Computed values

F1 H3 K4 in I4/mmm, No. 139 (under 1.5 GPa) was studied in r2SCAN+D3(BJ) (remark: without LO-TO splitting), where its top zone-centre optical mode equals 722 1/cm.

BaCaIrGa in R3m was studied in DFT (r2SCAN), where its formation energy from the elements equals -0.49 eV per atom.

YAl in Cmcm was studied in hybrid DFT (HSE06) (remark: doubtful: it relaxed to a cell whose proportions differ from the given one's by over 8%), where its volume per atom equals 25.0 Å3/atom.

CdAt2 in P-3m1 was studied in r2SCAN+D3(BJ), where its volume per atom equals 39.0 Å3/atom.

In1 N4 Sc1 Y2 in Cmmm, No. 65 (-2.4% (001) biaxial strain) was studied in DFT (r2SCAN) (remark: doubtful), where its εs equals 75.8.

Y₂C electride in R-3m, No. 166 was studied in DFT (PBEsol), where its density of states within about 0.2 eV of the Fermi energy equals 0.915 states/eV per atom and its Fermi velocity averaged over the Fermi surface equals 2.230 10⁵ m/s.

Hf1 O4 Sn1 in Pmn2₁, No. 31 was studied in DFT (PBEsol), where its softest optical mode frequency at q = 0 (negative if unstable) equals 87.35 1/cm, its relative permittivity εr (electronic contribution, averaged over directions) equals 6.184 and its long-wavelength index of refraction (isotropic average) equals 2.487.

Al1 As2 In3 Sb2 in R3m, No. 160 (-2.4% (0001) biaxial strain) was studied in BEEF-vdW, where its volume per atom equals 30.8 Å3/atom.

Dy2 Ni2 Te1 in P-6m2, No. 187 was studied in PET-OMat-S (machine-learned potential), where its isotropic shear modulus μ (Hill approximation) equals 24.78 GPa, its VRH Young's modulus equals 67.25 GPa, its elastic stiffness coefficient c11 equals 105.0 GPa, its elastic stiffness coefficient c12 equals 75.21 GPa, its elastic stiffness coefficient c13 equals 54.31 GPa and its elastic stiffness coefficient c33 equals 127.8 GPa.

1T-VSe₂ (+0.8% (0001) biaxial strain) was studied in HSE06+D3(BJ), where its density of states within about 0.2 eV of the Fermi energy equals 0.192 states/eV per atom, its spin polarization around the Fermi energy equals 82.33 %, its largest local magnetic moment (spin contribution) equals 1.292 μ_B, its strain energy equals 1.111 meV/atom and its mean biaxial stress (tension positive) equals 1.137 GPa.

Se4 Ti1 Zr1 in P2/m, No. 10 (-3% uniaxial deformation along [010], cell otherwise fixed) was studied in rVV10, where its mean NN distance equals 2.614 Å, its shortest bond length from Se to its first coordination sphere equals 2.589 Å and its largest Se–ligand distance in the first coordination shell equals 2.702 Å.

Within DFT (PBEsol), CaY2Pt3 in P4/mmm is found to have a volume per atom of 20.6 Å3/atom.

Au1 In1 S2 in Pmn2₁, No. 31 was studied in hybrid DFT (HSE06) (remark: doubtful: it includes the strain energy of another functional's geometry), where its formation energy from the elements equals -0.34 eV per atom.

Within DFT (PBEsol), Rb3 Se1 Ta1 Te3 in R3m, No. 160 is found to have an εs of 8.8.

HfFe5S6 in P-31m was studied in hybrid DFT (HSE06) (remark: not the ground state; doubtful), where its calculated VBM–CBM gap equals 0.42 eV.

Ga5 In1 S1 Se5 in Cm, No. 8 was studied in rVV10, where its hole effective mass mh* harmonically averaged over directions equals 0.108 mₑ, its isotropic shear modulus μ (Hill approximation) equals 17.46 GPa, its VRH Young's modulus equals 44.16 GPa and its Poisson's ratio (Hill) equals 0.265.